r2SCAN meta-GGA gives a neutral missing indium atom (v_In) in InZr2C MAX phase (32-atom supercell, elemental reference states) (remark: doubtful: it includes the strain energy of another functional's geometry) a defect formation energy of 2.73 eV.
HSE06 hybrid DFT gives a sheet of Sb2Te3 (R-3m) (3 layers) an IP of 4.67 eV.
r²SCAN+D3(BJ)-ATM gives a neutral Pt vacancy in YPtGa3 (I-4m2) (25-atom cell) a near-Fermi-level density of states (DOS, window half-width ≈ 0.4 eV) of 0.363 states/eV per atom.
PET-OMat-S+D3(BJ) (machine-learned potential) predicts that monoclinic In6Se5S (#8) (remark: without LO-TO splitting) has a maximum zone-center phonon frequency (no LO-TO splitting) of 263 cm^-1.
SevenNet-0 (machine-learned potential) gives monoclinic tantalum niobium nitride Ta4Nb2N3 (#12) a heat of formation of -0.92 eV per atom.
SevenNet-l3i5 (machine-learned potential) predicts that tetragonal Co-Cu compound CoCu2(001) (#139) (22.5 Å thick film) has a surface formation energy of 1.30 J/m2.
PW91 gives orthorhombic Ca-Ag compound CaAg(010) (#63) (17.1 Å thick film) (remark: doubtful) a near-Fermi-level density of states (DOS, window half-width ≈ 0.2 eV) of 0.692 states/eV per atom.
DFT (PBEsol) predicts that a neutral C vacancy in Mg3CTe (Pm-3m) (35-atom cell, from the pure elements) has a defect formation energy of 1.43 eV.
HSE06@PBE predicts that rhombohedral AlInCTe(11-20) (#160) (5.8 Å thick film) has a calculated E_g (direct) of 1.128 eV.
DFT-LDA gives cubic molybdenum gallium sulfide Mo4GaS8(001) (#216) (4.8 Å thick film) a WF of 4.89 eV.
DFT (PBE) gives orthorhombic ruthenium nickel silicide RuNi2Si6(110) (#71) (6.3 Å thick film) a near-Fermi-level density of states (DOS, window half-width ≈ 0.2 eV) of 0.329 states/eV per atom.
GFN1-xTB (tight binding) predicts that monoclinic W2NbTaSeS7 (#6) has a calculated energy gap of 0.00 eV.
DFT (PBEsol) predicts that orthorhombic zirconium titanium silicide ZrTiSi2(010) (#26) (15.4 Å thick film) has a WF of 3.80 eV.
DFT (PBEsol) gives monoclinic HgCd4Te2Se3 (#8) a heat of formation of -0.41 eV per atom.
HSE06 hybrid DFT gives rhombohedral Mg2AsCl (#160) a calculated energy gap of 0.65 eV.
PET-MAD-S 1.6+D3(BJ) (machine-learned potential) predicts that phosphorus incorporated on the sulfur sublattice (P_S) in a sheet of tungsten sulfide WS2 (-2% in-plane biaxial strain, 1 in 24 substituted) has an energy of substitution of 1.47 eV.